Calculated properties

[r²SCAN] KCdWNbO₆ (F4̄3m): mass density = 6.978 g/cc, mean nearest-neighbor separation = 2.130 Å, a-axis lattice constant = 7.932 Å, average distance from the Cd site to its 12 nearest neighbors = 2.804 Å
[WC] TiCrB₃ (Cmcm): electronic DOS in a window of about ±0.2 eV centered on the Fermi energy = 0.479 states/eV per atom, near-E_F spin polarization = 40.30 %, maximum site-projected spin moment = 1.026 Bohr magnetons
[MACE-MPA-0 (machine-learned potential)] LiHgB₂C₂ (P3̄m1) (remark: doubtful: it relaxed to a cell whose proportions differ from the given one's by over 8%; without LO-TO splitting): ω_max(Γ) = 735 cm-1
[PBEsol] ZrHfO₄ (Pnc2) (remark: doubtful): hole effective mass m_h* harmonically averaged over directions = 2.390 m_0
[AM05] rubidium hexafluoroantimonate (R3̄), biaxial ε_∥ = +1.2%, (101̄0) plane: conduction-band effective mass = 1.05 m_0
[r²SCAN] YFe₃ (R3̄m), +1.5% [0001] uniaxial strain, lateral dimensions fixed: net spin moment = 1.64 μ_B/atom; vs measured: unstrained YFe3 (R-3m): saturation moment per atom = 1.25 μB
[r²SCAN] CuMnP (P-62m): net spin moment = 0.91 μ_B/atom
[PBE+D3(BJ)] Sb₂Se₂Te, free-standing 2D crystal: calculated band-gap energy = 0.81 eV